Computed values

interstitial hydrogen in amorphous InGaZnO4, q = -1, O–H group with O–In = 2.23, 2.31, 2.34 Å and H···O = 2.22 Å to the next O by DFT-r2SCAN (remark: a learned potential made the glass; this method's wavenumbers just missed their lab check) => ω(O-H), harmonic stretch 3562 cm^-1, O–H bond length 0.977 angstrom, Bader charge of H 0.58 e
α-cristobalite SiO2(101) slab terminated by 4.9 single Si–OH groups per nm² of surface, etch step (*O)2Si(OH)2 + H2O(g) → (*O)Si(OH)3 + *OH (H2O breaking the Si-O back bond, with a neighbouring group of the surface as the proton's relay; once the site has reacted with 1 H2O), 1.63 nm² slab model by r²SCAN+rVV10 => HOMO level of the slab before the etch step (E_vac = 0) -8.41 eV, lowest unoccupied level of the slab relative to the vacuum level before reaction -1.82 eV, change in outward dipole moment per cell from the initial surface to the transition state 0.22 e Å